DFT results

When F on O's site next to a vacancy of O in cubic Sc2O3 (space group Ia-3) (charge -3, atom: Sc with 4 O at 2.06 to 2.19 Å and 1 F at 2.53 Å, 2.0 Å from the defect) is calculated with r2SCAN ΔSCF (remark: such values missed their lab check, which had only other elements; less sure, as charge may have moved towards the hole), the Sc 2p core-level shift relative to the same site in the perfect crystal is -3.19 eV, the ΔE_B(Sc 2p) relative to the perfect-crystal Sc site average is -3.21 eV and the screening contribution to the Sc 2p binding-energy shift with respect to the corresponding site in the pristine crystal is -1.71 eV.
We ran PBEsol ΔSCF on r2SCAN geometries on a Sc_Zr-Mg_Zr pair in monoclinic zirconia (charge -1, atom: Sc with 6 O at 2.08 to 2.26 Å, part of the defect) (remark: such values missed their lab check, which had only other elements) and found that its Sc 2p core-level shift with respect to Sc_Zr in the -1 charge state is 0.02 eV.
When a Sc_Ga-F_N pair in hexagonal gallium nitride (charge 0, atom: Sc with 3 N at 2.04 to 2.09 Å and 1 F at 2.05 Å, part of the defect) is calculated with PBEsol ΔSCF on r2SCAN geometries (remark: such values missed their lab check, which had only other elements), the Sc 2p core-level shift with respect to Sc_Ga in the 0 charge state is 0.11 eV.